| compound | symmetry | theory | remark | energy at which direct absorption first reaches 1 per micrometre [eV] | computed absorption edge offset above Eg [eV] | energy at which direct absorption first reaches 10 per micrometre [eV] | α_dir(589 nm) [per μm] | limiting efficiency of a 0.5-micrometre-thick solar cell based on the direct absorption spectrum [%] |
|---|---|---|---|---|---|---|---|---|
| MnN2F2 | C2/m | r²SCAN+rVV10 shifted to the HSE06 gap | - | 5.39 | 0.35 | 9.34 | 0.00 | 0.0 |
| Li2FeO2 | C2/m | r²SCAN+U shifted to the HSE06 gap | - | 4.10 | 0.83 | 4.96 | 0.00 | 0.3 |
| C6H18Cl2N2O2Zn | P2_1 | r²SCAN+rVV10 shifted to the HSE06 gap | - | 6.73 | 0.17 | 7.24 | 0.00 | 0.0 |
| C8H6AgN3 | P2_1/c | r²SCAN+rVV10 shifted to the HSE06 gap | - | 3.29 | 0.16 | 3.36 | 0.00 | 2.2 |
| Rb2ZnGeS4 | Fddd | r²SCAN+rVV10 shifted to the HSE06 gap | - | 4.16 | 0.12 | 4.42 | 0.00 | 0.0 |
| BaMg(SeO4)2 | R-3 | r²SCAN shifted to the HSE06 gap | - | 6.40 | 0.46 | 6.82 | 0.00 | 0.0 |
| KCdAsCl6 | P312 | r²SCAN+rVV10 shifted to the HSE06 gap | - | 4.42 | 0.03 | 4.51 | 0.00 | 0.0 |
| neodymium ferrite | Pnma | r²SCAN+U shifted to the HSE06 gap | 4f levels left out | 3.76 | 0.12 | 3.97 | 0.00 | 0.4 |
| C11H13NO3 | P-1 | r²SCAN+rVV10 shifted to the HSE06 gap | - | 3.98 | 0.01 | 4.09 | 0.00 | 0.0 |
| LiMoSiO4 | Cmcm | r²SCAN+U shifted to the HSE06 gap | - | 3.98 | 0.70 | 4.53 | 0.00 | 0.2 |
| La2HfO5 | Pnma | r²SCAN shifted to the HSE06 gap | - | 5.52 | 0.23 | 6.12 | 0.00 | 0.0 |
| zinc diazide | P2_1/c | r²SCAN+rVV10 shifted to the HSE06 gap | - | 5.29 | 0.38 | 5.31 | 0.00 | 0.0 |
| Y2ZrO5 | Pnma | r²SCAN shifted to the HSE06 gap | - | 5.41 | 0.71 | 6.17 | 0.00 | 0.0 |
| C5H5CdIN6O | P2_1/c | r²SCAN+rVV10 shifted to the HSE06 gap | - | 3.48 | 0.10 | 3.67 | 0.00 | 1.4 |
| La2YTaO7 | Cmcm | r²SCAN shifted to the HSE06 gap | - | 5.33 | 0.32 | 5.76 | 0.00 | 0.0 |
| Ag(XeF2)2(PF6) | I4/mcm | r²SCAN+rVV10 shifted to the HSE06 gap | - | 2.87 | 0.17 | 3.06 | 0.00 | 5.7 |